Calculated properties

According to DFT-r2SCAN, a neutral V_Mo center in C₄MoTi₃ (R-3m) (vs. pure elements, 32 atoms/cell) has an E_form of 4.85 eV. At the DFT-r2SCAN level, a neutral Cᵢ center in BaCuZn₂ (R-3m) (vs. pure elements, 32 atoms/cell) shows an E_form of 1.83 eV.